DFT results

formula	system	theory	remark	bond dissociation energy at 298 K (as an enthalpy) [kJ/mol]	ΔS_rxn at 298 K and 1 bar [J/(mol K)]
the gas-phase reaction Pt(CO)3(CNMe) → Pt(CO)3 + CNMe	CNMe: methyl isocyanide	PBE0-D3(BJ)	not checked against measurements	79.1	139